{"compound": "(Mg, F) co-doped anatase TiO₂ (1 Mg_Ti + 2 F_O in 16 f.u.)", "system": "minimum-energy configuration among those examined, symmetry C2, at zero applied stress, ideal anatase axes ordered a ≤ b", "method": "DFT (LDA)", "remark": "the same calculation in PBEsol on the r2SCAN+rVV10 structure missed its lab check", "ion-clamped dielectric constant in the a direction": 6.40, "ε∞ (E ∥ b)": 6.40, "c-axis electronic dielectric constant": 5.76}